First-principles data

LAK gives GaAl<sub>3</sub>N<sub>4</sub> (gallium aluminum nitride) (No. 215) (+0.75% biaxial strain in the (001) plane) an average volume per atom of 10.9 Å3/atom.

DFT (LDA) predicts that Cs<sub>2</sub>IKO (No. 123) (remark: doubtful: the cell and its end members may not have kept one structure) has an enthalpy of mixing ΔH<sub>mix</sub> from the Pm-3m end members K<sub>3</sub>OI and Cs<sub>3</sub>OI of 11.39 meV/atom.

hybrid DFT (HSE06) gives MgZrAuPd (F-43m) a theoretical E<sub>g</sub> of 0.00 eV.

hybrid DFT (HSE06) gives NaLaTe2 (R3m) a theoretical smallest direct gap of 2.600 eV.

HSE06+D3 gives BiI<sub>2</sub>SbTe<sub>2</sub> (No. 6) a frequency of the lowest Γ-point optical mode (negative values denote imaginary frequencies) of 43.18 1/cm.

PET-MAD-S 1.6 (machine-learned potential) gives ZnTlAlSe3Te (P1) (-1.5% biaxial strain in the (001) plane, other dimensions held) a frequency of the lowest Γ-point optical mode (negative values denote imaginary frequencies) of 56.84 1/cm.

r2SCAN+rVV10 predicts that ZrMoSi<sub>6</sub> (zirconium molybdenum silicide) (No. 123) has a near-Fermi-level density of states (DOS, window half-width ≈ 0.2 eV) of 0.518 states/eV per atom, a spin polarization around the Fermi energy of -5.72 % and a maximum local spin moment of 0.489 Bohr magnetons.

DD-RSH-CAM gives ScGaAl<sub>2</sub>N<sub>4</sub> (scandium gallium aluminum nitride) (No. 8) (-3% uniaxial strain along [001], other dimensions held) a theoretical E<sub>g</sub> of 5.08 eV.